HSE06 on r2SCAN geometries predicts that an In atom (bonded to 6 O; 2.61 Å from the defect) at interstitial H (charge +1; as a hydroxyl; nearest metals Ga at 2.3 Å, In at 2.6 Å, Ga at 2.7 Å, In at 2.9 Å and In at 2.9 Å) in indium gallium oxide (amorphous, 1 In per 5 Ga) (remark: such values missed their lab check, which had only other elements; a learned potential made the glass) has a quadrupole coupling C_Q of ¹¹⁵In of -164 MHz.
DFT-HSE06 gives interstitial H near the Si3N4/GaN interfaces on both polar faces (1.0 Å into amorphous Si3N4 from interface 1, Ga face (0001) of GaN against Si3N4, bonded to 1 N at charge +1 and to 1 Si at charge -1) (remark: one site in one model; a metastable level; the defect moves or rebonds away from this site; this method missed its lab check) a transition level above valence band of GaN (0/-1) of 1.37 eV, a transition level below conduction band of GaN (0/-1) of 1.84 eV, a transition level above valence band of amorphous Si3N4 (0/-1) of 0.87 eV and a transition level below conduction band of amorphous Si3N4 (0/-1) of 3.58 eV.
DFT-HSE06 predicts that a regular As-As bond with added 2 F near the interface of Al2O3 on As-terminated GaAs(001) (1.0 Å inside the GaAs from interface 1, where its top As-terminated (001) surface meets Al2O3) (remark: one site in one model; the passivant doesn't stay bonded at the defect; the defect moves or rebonds away from this site) has a net spin moment (charge state -2) of 0.00 μB.
r2SCAN+rVV10 predicts that (001)-oriented polar orthorhombic Hf0.5Zr0.5O2 (space group Pca2_1) between short-circuited titanium-terminated TiN(111) electrodes (8 cation planes thick, ordered alloy, rock-salt TiN strained to fit the film, single domain, polarization counted from cubic fluorite, with Ge in place of all the outermost cations at its top interface, polarized away from the top interface, planes counted from the interface that the polarization points away from) (remark: not checked against measurements; an interface reacted; the film became distorted at an interface) has a mean cation Bader charge in cation plane 7 of 2.55 e and a mean cation Bader charge in cation plane 8 of 2.02 e.
DFT-PBEsol predicts that Co at a Si site of the [001] Σ5 (310) symmetric tilt grain boundary in C1 (CaF2-type) NiSi2 (solute concentration at the boundary of 1 atom/0.92 nm²) (remark: not checked against measurements; a lower, rearranged form isn't counted; the fracture surfaces are metastable; the cut leaves faces that lie above the crystal's plain ones) has a Rice-Wang change in the work of separation per solute atom (negative if embrittling) (solute at its most stable site on either fracture surface) of -0.03 eV.
DFT-HSE06 gives a normal Si-Si bond close to the SiO2/Si0.25Ge0.75(001) interface, with the Si0.25Ge0.75 relaxed (0.7 Å into the Si0.25Ge0.75 from interface 2, at a site bonded to 2 Ge + 1 O + 1 Si) (remark: one site in one model; shallow levels aren't counted) a stable charge across the gap of Si0.25Ge0.75 of 0.00 e.
r2SCAN on a learned potential's geometries predicts that an added nitrogen atom in amorphous Mo2C (averaged over cells) (remark: a learned potential made the glass) has a mean hop length along the easiest endless path of 1.3 Å.
RPBE//r2SCAN+rVV10 predicts that the ligand transfer F* + CH3COCl → Cl* + CH3COF, which hands Cl to a top Li atom (originally bonded to 5 F) on LiF (100) surface (lateral cell area of 1.18 nm²) (remark: r2SCAN+rVV10 missed its lab check on barriers; a lower path may exist; the saddle may be that of another motion) has an activation barrier (from the adsorbed state) of 1.05 eV, a transition-state energy (relative to the separated reactants) of 1.28 eV, a reverse barrier (from the adsorbed products) of 0.94 eV and an overall barrier (largest rise from any state to a later one, desorption included) of 1.28 eV.
DFT-r2SCAN predicts that interstitial Cl in Ni3Si (Pm-3m) (another low site, Cl next to 6 Ni, host Ni displaced off the lattice sites, 1.15 Å from the nearest ideal Ni site) has a vibrational energy ħω of Cl in the fixed host (lowest of three modes) of 38 meV, a vibrational energy ħω of Cl in the fixed host (middle of three modes) of 44 meV and a vibrational energy ħω of Cl in the fixed host (highest of three modes) of 63 meV.
DFT-PBEsol predicts that H migration along the Σ5 (210)[001] symmetric tilt grain boundary in fcc Al (remark: the same calculation in r2SCAN missed its lab check) has an energy of the substitutional H above the most stable state of H there of 0.32 eV and an energy of the interstitial H above the most stable state of H there of 0.00 eV.
rev-vdW-DF2 predicts that interstitial fluorine just below the Al/Rh-terminated (110) surface of RhAl (adsorbate density 10.6 F nm⁻² (8/cell), lowest-energy position of the weakest-bound atom for depths from 2.15 to 4.3 Å, remaining adsorbates on the surface) (remark: the layer reconstructs the surface, and other reconstructions may be lower; metastable, as a structure with a displaced host atom lies over 1 eV lower) has a largest displacement of a host atom (in the cell, from all its F atoms together) of 1.88 Å and a strain energy of the host lattice (in the cell, from all its F atoms together) of 7.13 eV.
HISS predicts that Zn_Ga-Cd_Ga in gallium(III) nitride (GaN) (total magnetization (μB): 1 for q = -1, 0 for q = -2, metastable minimum for q = -2) (remark: the pair isn't bound at some charges; such values missed their lab check) has an emission width at 0 K (electron capture at charge -1) of 0.42 eV and an emission width at 0 K (hole capture at charge -2) of 0.36 eV.